Within rev-vdW-DF2, Cu adatom on free-standing O-doped 1H-TaS₂ monolayer (one upper-face S replaced by O) (landing site when arriving from above) is found to have a closest Cu–O distance of 2.20 Å.